First-principles data

rMS-RPBEl gives Zn2CuRu (P4_2/mmc) a magnetic moment per atom of 0.12 μB per atom.